Calculated properties

Crystal & Symmetry & Method & Result \\
\hline
LiMnH$_{3}$ & Pmmn, #59 & DFT (r2SCAN) & energy to give off H2 0.17 eV per molecule; mass that the first step gives off as H2 1.81 % \\
rock-salt CaO & Fm$\bar{3}$m, #225 & diffusion Monte Carlo on cohesion (with LDA's fixed nodes, against r2SCAN) & correction by diffusion Monte Carlo to the cohesive energy -0.15 eV per atom \\
CdAl$_{4}$As$_{4}$S & Cm, #8 & r2SCAN+rVV10 & shear modulus 38 GPa; Young's modulus 97 GPa \\
Ca$_{3}$RuO$_{6}$(111) & P2$_{1}$/c, #14 & DFT (r2SCAN) & work function 5.33 eV \\
stannite Cu$_{2}$ZnSiTe$_{4}$ & I$\bar{4}$2m, #121 & r2SCAN+rVV10 & net magnetic moment 0.00 μB per atom \\
LuIrPtSi$_{2}$ & P4/nmm, #129 & DFT (r2SCAN) & formation energy -1.13 eV per atom \\
SrMn$_{2}$F$_{6}$(2$\bar{1}$$\bar{1}$2) & P$\bar{3}$1m, #162 & r2SCAN+U & surface energy 0.52 J/m² \\
AgIn$_{2}$Te$_{3}$I & Cm, #8 & r2SCAN+rVV10 & net magnetic moment 0.00 μB per atom \\